Simulation summary

HSE06 on r2SCAN geometries predicts that an In atom (neighbours O at 2.02, 2.11 and 2.21 Å; H at 1.75 Å; nearest metal In at 3.19 Å; 1.75 Å from the defect) at an O vacancy holding one H (charge -1; as H on metal; the missing O was bonded to 3 In and 1 Ga; nearest metals In at 2.2 Å, In at 2.2 Å, Ga at 2.6 Å, In at 2.9 Å and In at 3.0 Å) in amorphous oxide with a metal composition of In:Ga:Zn = 4:1:1 (remark: such values missed their lab check, which had only other elements; a learned potential made the glass; metals trap two of the electrons, and in HSE06 such forms are almost never as stable as charge +1; includes a lasting rearrangement of the glass) has a quadrupole coupling constant C_Q of ¹¹⁵In of -407 MHz and an electric field gradient asymmetry parameter of 0.77. HSE06 ΔSCF on r2SCAN geometries gives the B–As complex (B(Si)–As(Si)) in quartz (SiO2) (space group #154) (charge 0, atom: B with 4 O at 1.42 to 1.71 Å, part of the defect) (remark: such values missed their lab check, which had only other elements) a B 1s binding energy minus that of boron substituting for silicon in charge state -1 of 1.37 eV. detailed balance with unit sticking on rev-vdW-DF2 predicts that CH3CHCCCH2 adsorbed on CsCl-type RuSi(110) with Ru/Si termination (remark: this method missed its lab check on binding energies) has a lg(k_des/s⁻¹) at T = 200 °C of -5.7, a lg(k_des/s⁻¹) at T = 300 °C of -1.2 and a lg(k_des/s⁻¹) at T = 400 °C of 1.8. a collision-limit estimate on CCSD(T)//PBE0-D3(BJ) with Lindemann falloff predicts that the gas-phase reaction HCl → Cl + H (remark: not checked against measurements) has a common logarithm of an upper bound to k in s⁻¹ at 300 °C, N2 bath gas at 100 Pa of -31.6. HSE gives an interstitial O atom in fluorite CaF2 (remark: a lower state may be missing; the guest may have taken a host atom's site; this method missed its lab check) a q_min (lowest stable charge state) of -2 e. transition-state theory on r2SCAN+rVV10 predicts that the reaction [C6H4N3]H* + Hf(NMe2)4 → [C6H4N3]Hf(NMe2)3* + HNMe2 (Hf(NMe2)4 = tetrakis(dimethylamido)hafnium) at a full inhibitor layer of benzotriazole (bound by benzotriazole → C6H5N3*; 2.0 per nm²) on pristine W(110) (10 Pa gas pressure, 1.48 nm² cell) (remark: not checked against measurements; with estimated vibrations) has an E_a(from adsorbed state, 250 °C) in the Arrhenius rate law of 0.10 eV, a log₁₀ of the Arrhenius prefactor for the surface reaction starting from the adsorbed state, in s⁻¹, at 250 °C of 8.5, a log10 of the first-order rate constant for reaction of the adsorbed species, in s⁻¹, at 250 °C of 7.5, a decadic logarithm of the reverse reaction rate constant, k in s⁻¹, at 250 °C of 4.4, an Arrhenius activation energy for desorption of the gaseous product at 250 °C of 0.73 eV and a base-10 logarithm of the Arrhenius A factor for release of the gaseous product from the surface, in s⁻¹, at 250 °C of 18.2. HSE06 on r2SCAN geometries (VASP) gives the Ag interstitial at an extrinsic (111) SF in cubic Si (space group #227) (q = +1) (remark: not checked against measurements) a segregation energy E_seg for the most favourable site at or adjacent to the fault (negative for binding) of -0.248 eV. ωB97M-V//ωB97X-D3(BJ) predicts that the gas-phase dissociative ionization e⁻ + GeMe3(OH) → GeMe3⁺ + OH + 2 e⁻ (remark: not checked against measurements) has a thermochemical onset at 0 K of 10.78 eV.